{"formula": "polar orthorhombic HfO2", "sg": "No. 29", "case": "C_O, on O bonded to 4 Hf at 2.18 Å on average, magnetization 0 μB per cell at charge +2 and 1 μB per cell at charge +1, not the lowest-energy form at charge +1", "xc": "HSE", "remark": "it has rearranged away from the named sites; such energies were too low in their lab check", "vertical emission energy for radiative capture of an electron by the defect in charge state +2 [eV]": 0.48, "vertical optical ionization energy, electron to the conduction band, initial charge state +1 [eV]": 2.76, "Eem for hole capture at q = +1 (vertical, if radiative) [eV]": 3.33, "vertical photoionization energy for hole emission from charge state +2 [eV]": 5.61}
{"formula": "diamond (C)", "case": "S_C, total magnetic moment 0 μB for q = +2 and 1 μB for q = +1", "xc": "r²SCAN", "remark": "such energies were too low in their lab check", "vertical emission energy for radiative capture of an electron by the defect in charge state +2 [eV]": 2.09, "vertical optical ionization energy, electron to the conduction band, initial charge state +1 [eV]": 2.97, "Eem for hole capture at q = +1 (vertical, if radiative) [eV]": 1.39, "vertical photoionization energy for hole emission from charge state +2 [eV]": 2.27}
{"formula": "4H-SiC", "case": "(Mg_Si + Mg_Si) complex, Si(k) and Si(k) sites, total magnetization 2 μ_B (q = -2) and 1 μ_B (q = -3)", "xc": "DD-r2SCAN", "remark": "the spin is unsure; the pair isn't bound at some charges; such values missed their lab check", "vertical emission energy for radiative capture of an electron by the defect in charge state -2 [eV]": 1.52, "vertical optical ionization energy, electron to the conduction band, initial charge state -3 [eV]": 2.19, "Eem for hole capture at q = -3 (vertical, if radiative) [eV]": 1.31, "vertical photoionization energy for hole emission from charge state -2 [eV]": 1.98}
{"formula": "hexagonal La2O3", "case": "Ti_La, total magnetic moment 0 μB for q = +1 and 1 μB for q = 0", "xc": "HISS", "remark": "the host also self-traps holes; such values missed their lab check", "Eem for hole capture at q = 0 (vertical, if radiative) [eV]": 2.63, "vertical photoionization energy for hole emission from charge state +1 [eV]": 5.87}
{"formula": "HfZrO4", "sg": "No. 7", "case": "C_O, on the O site with 2 Hf + 2 Zr neighbours at a mean 2.19 Å, and after electron capture on the O site with 2 Hf + 2 Zr neighbours at a mean 2.19 Å, net spin 0 μB at charge +4 and 1 μB at charge +3, metastable at charge +3", "xc": "DD-r2SCAN", "remark": "it has rearranged away from the named sites; the host also self-traps holes; such values missed their lab check", "Eem for hole capture at q = +3 (vertical, if radiative) [eV]": 3.28}
{"formula": "bixbyite In2O3", "case": "(v_O + Ti_In) complex, on In bonded to 6 O at 2.19 Å on average, magnetization 1 μB per cell at charge +2 and 0 μB per cell at charge +1, not the lowest-energy form at charge +1", "xc": "HSE", "remark": "a lower state was found; one charge is never the lowest (negative U); the pair isn't bound at some charges; the host also self-traps holes; such energies were too low in their lab check", "Eem for hole capture at q = +1 (vertical, if radiative) [eV]": 1.98}
{"formula": "MgO", "sg": "Fm-3m", "case": "vanadium (V, which isn't a vacancy) on Mg's site, net spin 0 μB at charge +3 and 1 μB at charge +2", "xc": "r²SCAN", "remark": "such energies were too low in their lab check", "vertical emission energy for radiative capture of an electron by the defect in charge state +3 [eV]": 4.46, "vertical photoionization energy for hole emission from charge state +3 [eV]": 1.23}
{"formula": "AlN", "case": "Re_Al, net spin moment: 0 μB for charge 0, 1 μB for charge -1, metastable defect configuration for charge -1", "xc": "r²SCAN", "remark": "such energies were too low in their lab check", "vertical emission energy for radiative capture of an electron by the defect in charge state 0 [eV]": 0.18, "vertical optical ionization energy, electron to the conduction band, initial charge state -1 [eV]": 1.60, "Eem for hole capture at q = -1 (vertical, if radiative) [eV]": 3.31, "vertical photoionization energy for hole emission from charge state 0 [eV]": 4.72}